ScNi in No. 221, (111) single crystal, transport along [10-1], fully diffuse surface scattering (p = 0) | r2SCAN + a Boltzmann size-effect model (remark: not checked against measurements; its bulk resistivity comes from a calculation that missed its lab check) | ρ_film (5 nm, 295 K) 17.2 μΩ-cm | ρ_film (10 nm, 295 K) 12.6 μΩ-cm | ρ_film (20 nm, 295 K) 10.3 μΩ-cm
AlCl3I adsorbed at the Al-terminated γ-TiAl(110) surface | rev-vdW-DF2 (remark: some starts fell apart, so it may be short-lived) | minimum bond length from adsorbed-species chlorine to surface aluminum 2.56 Å | minimum bond length from adsorbed-species iodine to surface aluminum 3.03 Å | r_max(Al–Cl), adsorbate-internal bonds 2.20 Å | d_Al–I of the adsorbed species 2.59 Å
the gas-phase reaction MoO2HCl → MoO2 + HCl | PBE0-D3(BJ) (remark: not checked against measurements) | heat of reaction at 298 K (ΔH, negative if exothermic) 302.4 kJ mol⁻¹ | ΔS(298 K, 1 bar) for the reaction 148 J/(mol K)
amorphous form of InGaZnO4, O atom (bonded to 1 Ga and 2 Zn; 3.71 Å from the defect) at interstitial H (charge -1; as a hydroxyl; nearest metals Zn at 2.4 Å, Zn at 2.4 Å, Zn at 2.5 Å, In at 2.7 Å and Ga at 2.8 Å) | LAK on r2SCAN geometries (remark: such values missed their lab check; a learned potential made the glass; metals trap two of the electrons, and in HSE06 such forms are almost never as stable as charge +1; includes a lasting rearrangement of the glass) | NQCC C_Q for ¹⁷O 4.23 MHz
elementary step MoOCl4* → MoOCl3* + Cl* on Zn-covered Mo(110) with 14.3 preadsorbed Zn atoms per nm², periodic surface cell of 1.12 square nanometres | r2SCAN+rVV10//rev-vdW-DF2 (remark: the same calculation in rev-vdW-DF2 missed its lab check on clean surfaces' barriers; DFT didn't follow the whole path) | activation energy from the adsorbed reactant 0.36 eV | transition-state energy relative to the gas-phase reactant -2.82 eV
bare ruthenium(0001), reaction [C4H7O]* + Hf(NMe2)4 → NMe2* + [C4H7O]Hf(NMe2)3* (Hf(NMe2)4 = tetrakis(dimethylamido)hafnium) at a full inhibitor layer of butanal (bound by butanal → C4H7O* + ½ H2; 3.8 per nm²), less one molecule per cell,, supercell area 1.57 nm², p_gas = 10 Pa | transition-state theory on optB88-vdW//r2SCAN+rVV10 (remark: not checked against measurements; from a constrained structure, not a true saddle; with estimated vibrations) | Arrhenius activation energy referenced to the adsorbed state at 250 °C 0.61 eV | log10 of the first-order rate constant for reaction of the adsorbed species, in s⁻¹, at 250 °C 7.2 | log10 kr (reverse reaction, kr in s⁻¹) at 250 °C -0.5 | log10 of the forward turnover frequency in s⁻¹ at 250 °C, neglecting the reverse reaction -2.9
gaseous InF(OH)2⁺, doublet, cation of: fluorodihydroxoindium | ωB97X-D3(BJ) | R_In–F 1.871 Å | length of the shortest bond between central In and ligand O 1.896 Å | longest In–O distance from the central atom to a ligand 2.297 Å | θ_min(F–In–O) 93 deg | maximum F-In-O angle 172 deg | angle between two In–O bonds 95 deg
gaseous SnMe2(vinyl), name: dimethyl(vinyl)tin | CCSD(T)//ωB97X-D3(BJ) (remark: not checked against measurements) | vertical ionisation energy (VIE) 7.16 eV | adiabatic ionisation energy 6.31 eV | vertical electron affinity EA_v 1.09 eV | EA_adiab 1.76 eV | E(neutral) − E(anion) at the anion's equilibrium geometry 2.24 eV
initially bare TiN(100), then modified (added Cl: 1.4 per nm²), recoil ejection of Cl from the surface, kick along the outward normal to the Cl atom, which has 1 Cl-Ti bond to the surface and is outermost, 0.71 nm² cell at 0 K | r2SCAN+rVV10 on r2SCAN geometries (remark: not checked against measurements) | unrelaxed removal energy of neutral Cl (all atoms fixed) 4.63 eV
aqueous conversion of [Ba(C5H7O2)(H2O)6]⁺ (dodecahedral, singlet, ligand bound by 2 carbonyl O) to [Ba(C5H7O2)(H2O)5]⁺ (capped trigonal prismatic, singlet, ligand bound by 2 carbonyl O), balanced by liquid water; ligand, in any protonation state: acetylacetonate | ωB97M-V/SMD//B3LYP-D4 with 12 explicit outer waters and a learned potential's vibrations (remark: not checked against measurements; unsure by about 10 kJ/mol) | standard Gibbs energy change at 25 °C 14.0 kJ mol⁻¹
free-standing (101) slab of polar orthorhombic (Pca21) ZrO2 with 6 cation layers, polar along c, 1×2 lateral cell, O²⁻ excess on the positive face and equal deficit on the negative face, each 1 per 74 Å² | one-shot HSE06 on r2SCAN+rVV10 orbitals and geometries (remark: not checked against measurements) | surface energy per unit area (mean of both faces) 1.62 J/m² | total energy relative to the bulk m-phase (P21/c) 687.1 meV per cation | E(parent bulk) − E(monoclinic P21/c bulk) 62.4 meV per cation | ΔE per added surface charge pair vs. the bare slab (ΔE < 0 is favorable) -0.663 eV | IP − IP_bare (each from the bulk valence band edge and averaged over both faces) 0.15 eV
wet-etch step in which aqueous HF2⁻ breaks the Ge-Si bond of the SiGe cluster model Ge(SiH3)3-SiH3, direct mechanism with no adduct intermediate, 3 additional explicit waters, etchant concentration 1 mol/L | PBE0-D3(BJ)/SMD//B3LYP-D4 (remark: this method missed its lab check; the change with temperature is unreliable; ωB97M-V's barriers for Ge and SiGe are far above those from measured etch rates) | log10(k_Eyring/s⁻¹) per bond at 80 °C with 1 mol/L etchant -16.2
amorphous In-Ga oxide (In:Ga = 1:1), 11 O atoms (those within 4 Å of the defect) at an O vacancy (charge 0; the missing O was bonded to 3 In and 1 Ga; nearest metals Ga at 1.7 Å, In at 2.0 Å, In at 2.5 Å, In at 2.7 Å and In at 3.2 Å) | r²SCAN (remark: not checked against measurements; a learned potential made the glass; it may ionize in a larger cell) | mean initial-state chemical shift in O 1s binding energy with respect to the same sites in the defect-free host 0.06 eV
electron-impact polar dissociation of ScBr gas to Br⁻ + Sc⁺ | B2GP-PLYP-D3(BJ)//ωB97X-D3(BJ) (remark: not checked against measurements; a ground state's spin is unsure) | thermodynamic energy threshold E_thr at 0 K 7.05 eV
amorphous phase of In-Ga-Zn-O with 1:3:2 cation stoichiometry, O atom (bonded to 2 Ga and 1 Zn at 1.87 to 2.20 Å), undefected host, quenched structure no. 1 | r2SCAN with semicore states (remark: such values missed their lab check; a learned potential made the glass) | NQCC C_Q for ¹⁷O 5.69 MHz
stepped Rh(211) with one Rh atom at a depth of 4.5 Å replaced by Sn | BEEF-vdW on rescaled rev-vdW-DF2 geometries (remark: the same calculation in rev-vdW-DF2 missed its lab check on pure metals) | energy to substitute tin for rhodium, with solid α-tin and solid rhodium as reservoirs -0.49 eV
bare Si(100), with buckled dimers (p(2×2)), N atom (in NH2; bonded to 2 H, and to Si of the surface; one of 2 alike) of reacted N2H4 (split into 2 × NH2 (on Si)), coverage 0.85 per nm² | r2SCAN ΔSCF on r2SCAN+rVV10 geometries (remark: other products may be lower) | N 1s XPS peak position on a binding-energy scale zeroed at the adsorbate-free surface's vacuum level and calibrated with one measured line 403.26 eV
the gas-phase ligand exchange Zn(CH3)2 + Si2H6 → ZnH(CH3) + CH3SiH2SiH3 | ωB97X-D3(BJ) | Δ‡S at 298 K and 1 bar (singlet PES, referenced to separated reactants) -153.8 J/(mol K) | ZPVE term in the enthalpy barrier for the singlet channel with respect to infinitely separated reactants 5.8 kJ mol⁻¹
F-doped silicon oxide (SiOF) with 7 at.% F (amorphous Si36F8O68 model), reaction Si-F + NH3 → Si-NH2 + HF of one molecule with one Si-F bond, cleavage of one 1.58 Å bond chosen for a low-lying product, between an attacked Si bonded to 1 F and 3 O and a leaving F bonded to 1 Si | transition-state theory on r2SCAN+rVV10 (remark: not checked against measurements; the glass is a bond-switching model; no tunnelling or back reaction) | log10 prefactor (s⁻¹, incl. ZPE term, 900 °C) 13.4
gas-phase reaction Si(OMe)3(OtBu) → Si(OH)(OMe)3 + Me2C=CH2 | ωB97M-V//PBE0-D3(BJ) (remark: not checked against measurements) | ΔH‡_298K for a single step 226.6 kJ mol⁻¹ | Gibbs activation energy of the one-step reaction at 298 K and 1 bar 223 kJ mol⁻¹ | Gibbs activation energy of the one-step reaction at 500 K and 1 bar 220 kJ mol⁻¹ | Gibbs activation energy of the one-step reaction at 700 K and 1 bar 218 kJ mol⁻¹
a free-standing (0001) film of 10 cation layers cut from wurtzite (P63mc) GaN, 2×2 cell, with 3 × (F⁻ added on the positive face and H⁺ added on the negative face) per 35 Å² cell | one-shot HSE06 on r2SCAN+rVV10 orbitals and geometries (remark: this method missed its lab check; sensitive to the arrangement of H; the k-mesh can miss a band edge) | IP (bulk VBM, P⁺ surface) 8.37 eV | IP (bulk VBM, P⁻ surface) 4.63 eV
amorphous In-Ga-Zn oxide (In:Ga:Zn = 1:2:1), O atom (neighbours Ga at 1.83 Å (which has 5 O), Ga at 1.88 Å (4 O), In at 2.14 Å (6 O); 2.69 Å from the defect) at interstitial H (charge -1; as H on metal; nearest metals Zn at 1.7 Å, Ga at 1.9 Å, Zn at 2.6 Å, Ga at 2.9 Å and In at 3.0 Å) | r²SCAN (remark: not checked against measurements; a learned potential made the glass; usually not the lowest form at this charge; includes a lasting rearrangement of the glass; without the cell's charged background, about 0.2 eV higher per unit of positive charge; with the core hole its sign may differ) | initial-state O 1s core-level shift (CLS) from the mean O binding energy in the defect-free film -0.91 eV | change in the atom's initial-state O 1s binding energy on introducing the defect -1.03 eV
gas-phase ion-pair formation e⁻ + InH(OMe) → In(OMe)⁺ + H⁻ + e⁻ | CCSD(T)//ωB97X-D3(BJ) (remark: not checked against measurements) | thermodynamic energy threshold E_thr at 0 K 8.48 eV
isolated neutral Mn–Hg diatomic system, lowest electronic state found, head-on collision, vs. center-of-mass energy | scalar-relativistic LDA (remark: not checked against measurements) | distance of closest approach at 1 eV 2.137 Å | distance of closest approach at 3 eV 1.946 Å | distance of closest approach at 10 eV 1.686 Å | distance of closest approach at 30 eV 1.419 Å | distance of closest approach at 100 eV 1.120 Å | distance of closest approach at 300 eV 0.876 Å